Simulation summary

amorphous In-Ga-Zn oxide (In:Ga:Zn = 5:1:6), In atom (neighbours O at 2.07, 2.07, 2.13, 2.20 and 2.31 Å; nearest metal Ga at 3.21 Å; 3.05 Å from the defect) at interstitial H (charge 0; as H on metal; nearest metals Zn at 1.7 Å, Zn at 1.8 Å, Ga at 2.9 Å, In at 3.0 Å and Zn at 3.1 Å); HSE06 on r²SCAN geometries (remark: a learned potential made the glass; the structure isn't a minimum in HSE06; this form is never the stable one in HSE06); net s spin on the atom (in its PAW sphere): -0.002 electrons; net p spin on the atom (in its PAW sphere): -0.003 electrons; net d spin on the atom (in its PAW sphere): 0.000 electrons